Calculated properties

Q: What does r2SCAN give for chalcopyrite AgGaS2 (space group I-42d)?
A: The formation energy is -0.65 eV atom⁻¹.
When it is measured, the formation enthalpy is -302.8 kJ/mol (298 K, EMF).

Q: What does vdW-DF give for Cd3ZnO4 (space group I4/mmm)?
A: The formation energy is -1.26 eV atom⁻¹.

Task: estimate the PBEsol result for orthorhombic Al₄AgNiIr₂ (space group Cmmm).
Answer: formation energy -0.62 eV atom⁻¹

Task: estimate the SCAN result for trigonal Al₃MnTiZrHf (space group P3m1) (remark: doubtful: it includes the strain energy of another functional's geometry).
Answer: formation energy -0.37 eV atom⁻¹

Task: estimate the HSE06 result for Pt3Pd5 (space group R-3m).
Answer: formation energy -0.03 eV atom⁻¹

Task: estimate the optB88-vdW result for hexagonal CoAuTa (space group P6₃/mmc).
Answer: formation energy -0.03 eV atom⁻¹

Q: What does SevenNet-l3i5 (machine-learned potential) give for BaSrAgAuO4 (space group P-1)?
A: The formation energy is -1.44 eV atom⁻¹.

Q: What does r2SCAN give for orthorhombic Al₃BP₃As (space group Pmm2)?
A: The formation energy is -0.48 eV atom⁻¹.

Task: estimate the PET-OMAD-S (machine-learned potential) result for tetragonal ScTe (space group P4/nmm).
Answer: formation energy -1.20 eV atom⁻¹

Task: estimate the PET-OMAD-S (machine-learned potential) result for CsKMgSe2 (space group I-4m2).
Answer: formation energy -0.97 eV atom⁻¹

Q: What does r2SCAN+D3(BJ) give for trigonal Hg₃Cd₃S₄Se₂ (space group P3m1) (remark: doubtful: it includes the strain energy of another functional's geometry)?
A: The formation energy is -0.54 eV atom⁻¹.

Q: What does AM05 give for tetragonal TiCu₄S₄ (space group I4̄2m)?
A: The formation energy is -0.59 eV atom⁻¹.

Q: What does vdW-DF-cx give for orthorhombic PtGeSi (space group Imm2)?
A: The formation energy is -0.10 eV atom⁻¹.

Task: estimate the HSE06 result for stannite SnCdCu₂Se₄.
Answer: formation energy -0.50 eV atom⁻¹

Q: What does AM05 give for tetragonal Zn₂RuSc₂ (space group I4/mmm) (remark: doubtful: it includes the strain energy of another functional's geometry)?
A: The formation energy is -0.40 eV atom⁻¹.

Task: estimate the r2SCAN result for tetragonal TlRb₃Cl₄ (space group I4/mmm).
Answer: formation energy -1.97 eV atom⁻¹

Task: estimate the HSE06 result for monoclinic Sn₄AsI₅ (space group C2/m).
Answer: formation energy -0.43 eV atom⁻¹

Task: estimate the HSE06 result for triclinic Cd₃As₂O₈ (space group P1̄).
Answer: formation energy -1.32 eV atom⁻¹
Experiment gives Cd3As2O8 (phase not stated) a formation enthalpy of -1934.3 kJ/mol (298.15 K).

Q: What does PET-OMAD-S (machine-learned potential) give for tetragonal AlB₄P₄Sb (space group I4̄)?
A: The formation energy is -0.20 eV atom⁻¹.

Task: estimate the rVV10 result for tetragonal SnPd₅Se₂ (space group I4/mmm).
Answer: formation energy -0.35 eV atom⁻¹

Q: What does N12 give for cubic IrSr₂ (space group Fm3̄m)?
A: The formation energy is 0.19 eV atom⁻¹.

Q: What does HSE06 give for tetragonal AuIr₂ (space group I4/mmm)?
A: The formation energy is 0.27 eV atom⁻¹.

Q: What does BLYP give for tetragonal Ni₅SiP (space group P4/mmm)?
A: The formation energy is -0.35 eV atom⁻¹.

Q: What does LDA give for hexagonal CoNbP (space group P6̄2m) (remark: doubtful: it includes the strain energy of another functional's geometry)?
A: The formation energy is -0.95 eV atom⁻¹.

Task: estimate the PBEsol result for Mg4BeSe2Te3 (space group Imm2).
Answer: formation energy -0.85 eV atom⁻¹

Q: What does BEEF-vdW give for ScLaInSn (space group F-43m)?
A: The formation energy is -0.46 eV atom⁻¹.

Q: What does r2SCAN+SOC give for InGa2N2As (space group P3m1) (remark: doubtful: it includes the strain energy of another functional's geometry)?
A: The formation energy is -0.19 eV atom⁻¹.

Q: What does vdW-DF2 give for orthorhombic Cu2GeSe3 (space group Imm2)?
A: The formation energy is -0.27 eV atom⁻¹.
In experiments on it, the formation enthalpy is -173.9 kJ/mol (298 K, EMF).

Task: estimate the r2SCAN result for tetragonal NiMo₂Si₂ (space group P4/mbm).
Answer: formation energy -0.30 eV atom⁻¹

Task: estimate the PBEsol result for InGa2N2Sb (space group Cm).
Answer: formation energy -0.02 eV atom⁻¹

Q: What does MACE-MPA-0 (machine-learned potential) give for orthorhombic TiNaRbO₃ (space group Cmcm)?
A: The formation energy is -2.57 eV atom⁻¹.

Q: What does HSE06 give for tetragonal Au₂CaBa (space group P4/mmm)?
A: The formation energy is -0.68 eV atom⁻¹.